DFT results

Crystal & Functional & Remark & Result \\
\hline
a single Co adatom on Cu(111) with Zn in a quarter of its top layer & transition-state theory on r2SCAN+rVV10 & not checked against measurements; the added element's arrangement is assumed & single-path hopping rate in the most favourable direction at 25 °C 3.4e+08 s⁻¹; single-path hopping rate in the most favourable direction at 100 °C 2e+09 s⁻¹; single-path hopping rate in the most favourable direction at 250 °C 1.5e+10 s⁻¹; single-path hopping rate in the most favourable direction at 400 °C 4.5e+10 s⁻¹ \\
a single Cl adatom on Rh(100) & transition-state theory on RPBE with r2SCAN+rVV10's prefactor & the same calculation in r2SCAN+rVV10 missed its lab check on barriers; only a scale, as the barrier is under 3 kT & single-path hopping rate in the most favourable direction at 100 °C 1.1e+11 s⁻¹; single-path hopping rate in the most favourable direction at 250 °C 2.5e+11 s⁻¹; single-path hopping rate in the most favourable direction at 400 °C 3.9e+11 s⁻¹ \\
isolated Ge adatom on Os(0001) & transition-state theory on PBEsol with r2SCAN+rVV10's prefactor & the same calculation in r2SCAN+rVV10 missed its lab check on barriers & single-path hopping rate in the most favourable direction at 25 °C 1.8e+08 s⁻¹; single-path hopping rate in the most favourable direction at 100 °C 1.2e+09 s⁻¹; single-path hopping rate in the most favourable direction at 250 °C 1.2e+10 s⁻¹; single-path hopping rate in the most favourable direction at 400 °C 4e+10 s⁻¹ \\
isolated F adatom on Re(0001) & transition-state theory on RPBE with r2SCAN+rVV10's prefactor & the same calculation in r2SCAN+rVV10 missed its lab check on barriers; only a scale, as the barrier is under 3 kT & single-path hopping rate in the most favourable direction at 400 °C 9e+11 s⁻¹ \\
single Co adatom on the Ta(110) surface alloy with 25 at.% Ru in the outermost layer & transition-state theory on r2SCAN+rVV10 & not checked against measurements; the added element's arrangement is assumed & single-path hopping rate in the most favourable direction at 25 °C 0.38 s⁻¹; single-path hopping rate in the most favourable direction at 100 °C 150 s⁻¹; single-path hopping rate in the most favourable direction at 250 °C 150000 s⁻¹; single-path hopping rate in the most favourable direction at 400 °C 6.5e+06 s⁻¹ \\
isolated Pb adatom on Ru(10$\bar{1}$0) & transition-state theory on RPBE with PBEsol's prefactor & the same calculation in r2SCAN+rVV10 missed its lab check on barriers; the program warned about an electronic state; the slab's magnetism may be an artefact; only a scale, as the barrier is under 3 kT & single-path hopping rate in the most favourable direction at 400 °C 9.2e+10 s⁻¹ \\
a single Zn adatom on bare NiAl(110) & transition-state theory on r2SCAN+rVV10 & this method missed its lab check on barriers; a lower route may have been missed & single-path hopping rate in the most favourable direction at 25 °C 1.2e+06 s⁻¹; single-path hopping rate in the most favourable direction at 100 °C 2.7e+07 s⁻¹; single-path hopping rate in the most favourable direction at 250 °C 9e+08 s⁻¹; single-path hopping rate in the most favourable direction at 400 °C 6.3e+09 s⁻¹ \\
Mo/Al(111) (single adatom, 3% biaxial compression) & transition-state theory on PBEsol & not checked against measurements; the adatom is metastable, as it's lower once it enters or rearranges the surface; functionals disagree on its spin; the prefactor is assumed, and may be tenfold off & single-path hopping rate in the most favourable direction at 25 °C 220000 s⁻¹; single-path hopping rate in the most favourable direction at 100 °C 8.6e+06 s⁻¹; single-path hopping rate in the most favourable direction at 250 °C 6.2e+08 s⁻¹; single-path hopping rate in the most favourable direction at 400 °C 7e+09 s⁻¹ \\
a single W adatom on monolayer 1T-HfSe2 & transition-state theory on PBEsol & the same calculation in r2SCAN+rVV10 missed its lab check on barriers; the prefactor is assumed, and may be tenfold off & single-path hopping rate in the most favourable direction at 25 °C 9.9e-06 s⁻¹; single-path hopping rate in the most favourable direction at 100 °C 0.047 s⁻¹; single-path hopping rate in the most favourable direction at 250 °C 780 s⁻¹; single-path hopping rate in the most favourable direction at 400 °C 180000 s⁻¹ \\
single N adatom on bare CoSi2(111), ending in a Si-Co-Si trilayer & transition-state theory on r2SCAN+rVV10 & this method missed its lab check on barriers; the prefactor is assumed, and may be tenfold off & single-path hopping rate in the most favourable direction at 25 °C 12 s⁻¹; single-path hopping rate in the most favourable direction at 100 °C 3500 s⁻¹; single-path hopping rate in the most favourable direction at 250 °C 2.3e+06 s⁻¹; single-path hopping rate in the most favourable direction at 400 °C 9.2e+07 s⁻¹ \\
Mo/Au(111) (single adatom, 1.5% biaxial compression) & transition-state theory on RPBE with r2SCAN+rVV10's prefactor & not checked against measurements; the adatom is metastable, as it's lower once it enters or rearranges the surface; only a scale, as the barrier is under 3 kT & single-path hopping rate in the most favourable direction at 25 °C 3.8e+11 s⁻¹; single-path hopping rate in the most favourable direction at 100 °C 5.1e+11 s⁻¹; single-path hopping rate in the most favourable direction at 250 °C 7.2e+11 s⁻¹; single-path hopping rate in the most favourable direction at 400 °C 8.7e+11 s⁻¹ \\
a single Ta adatom on Mo(100) & transition-state theory on RPBE with PBEsol's prefactor & the same calculation in r2SCAN+rVV10 missed its lab check on barriers & single-path hopping rate in the most favourable direction at 25 °C 2.7e-10 s⁻¹; single-path hopping rate in the most favourable direction at 100 °C 7.1e-06 s⁻¹; single-path hopping rate in the most favourable direction at 250 °C 0.78 s⁻¹; single-path hopping rate in the most favourable direction at 400 °C 490 s⁻¹ \\
isolated Pb adatom on Hf(0001) & transition-state theory on PBEsol & the same calculation in r2SCAN+rVV10 missed its lab check on barriers & single-path hopping rate in the most favourable direction at 25 °C 6.5e+09 s⁻¹; single-path hopping rate in the most favourable direction at 100 °C 1.8e+10 s⁻¹ \\
isolated Re adatom on Pt(111) & transition-state theory on PBEsol with r2SCAN+rVV10's prefactor & the same calculation in r2SCAN+rVV10 missed its lab check on barriers & single-path hopping rate in the most favourable direction at 25 °C 4200 s⁻¹; single-path hopping rate in the most favourable direction at 100 °C 280000 s⁻¹; single-path hopping rate in the most favourable direction at 250 °C 3.4e+07 s⁻¹; single-path hopping rate in the most favourable direction at 400 °C 4.9e+08 s⁻¹ \\
isolated Ag atom adsorbed on the basal plane of single-layer 1T-SnS$_{2}$ & transition-state theory on PBEsol with r2SCAN+rVV10's prefactor & the same calculation in r2SCAN+rVV10 missed its lab check on barriers & single-path hopping rate in the most favourable direction at 25 °C 5.5e+06 s⁻¹; single-path hopping rate in the most favourable direction at 100 °C 7.2e+07 s⁻¹; single-path hopping rate in the most favourable direction at 250 °C 1.3e+09 s⁻¹; single-path hopping rate in the most favourable direction at 400 °C 6.8e+09 s⁻¹ \\
isolated palladium adatom on TiN(111) with NH groups filling all nitrogen sites of the next growth layer & transition-state theory on r2SCAN+rVV10 & this method missed its lab check on barriers; an idealized termination & single-path hopping rate in the most favourable direction at 25 °C 2.9e+10 s⁻¹ \\
a single W adatom on monolayer h-BN under 1.5% of biaxial tension & transition-state theory on PBEsol & the same calculation in r2SCAN+rVV10 missed its lab check on barriers; a closer site of lower spin may have been missed; functionals disagree on its spin; the prefactor is assumed, and may be tenfold off; only a scale, as the barrier is under 3 kT & single-path hopping rate in the most favourable direction at 25 °C 1.1e+12 s⁻¹; single-path hopping rate in the most favourable direction at 100 °C 1.9e+12 s⁻¹; single-path hopping rate in the most favourable direction at 250 °C 4e+12 s⁻¹; single-path hopping rate in the most favourable direction at 400 °C 6.5e+12 s⁻¹ \\
single Pd_ad on Si(111) with all top-layer Si atoms singly H-terminated & transition-state theory on rev-vdW-DF2 with r2SCAN+rVV10's prefactor & the same calculation in r2SCAN+rVV10 missed its lab check on barriers; the adatom is metastable, as it's lower once it enters or rearranges the surface; it lies within the top layers, so is no ordinary adatom; the saddle lies beneath the surface & single-path hopping rate in the most favourable direction at 25 °C 9.6e+09 s⁻¹; single-path hopping rate in the most favourable direction at 100 °C 2.9e+10 s⁻¹; single-path hopping rate in the most favourable direction at 250 °C 1e+11 s⁻¹ \\
lone iridium adatom on monolayer MoTe$_{2}$ & transition-state theory on PBEsol & the same calculation in r2SCAN+rVV10 missed its lab check on barriers; the prefactor is assumed, and may be tenfold off & single-path hopping rate in the most favourable direction at 25 °C 1.4e-07 s⁻¹; single-path hopping rate in the most favourable direction at 100 °C 0.0015 s⁻¹; single-path hopping rate in the most favourable direction at 250 °C 68 s⁻¹; single-path hopping rate in the most favourable direction at 400 °C 28000 s⁻¹ \\
a single Zr adatom on W(211) & transition-state theory on RPBE with PBEsol's prefactor & the same calculation in r2SCAN+rVV10 missed its lab check on barriers & single-path hopping rate in the most favourable direction at 25 °C 2900 s⁻¹; single-path hopping rate in the most favourable direction at 100 °C 190000 s⁻¹; single-path hopping rate in the most favourable direction at 250 °C 2.1e+07 s⁻¹; single-path hopping rate in the most favourable direction at 400 °C 2.9e+08 s⁻¹ \\
isolated Sn adatom on the clean (010) surface of NiSi (space group Pnma, shortest axis b) & transition-state theory on RPBE with r2SCAN+rVV10's prefactor & the same calculation in r2SCAN+rVV10 missed its lab check on barriers; probably depends on the cell's size; the thin slab distorts; the surface is metastable, as it has a lower form & single-path hopping rate in the most favourable direction at 25 °C 280 s⁻¹; single-path hopping rate in the most favourable direction at 100 °C 28000 s⁻¹; single-path hopping rate in the most favourable direction at 250 °C 5.3e+06 s⁻¹; single-path hopping rate in the most favourable direction at 400 °C 9.7e+07 s⁻¹ \\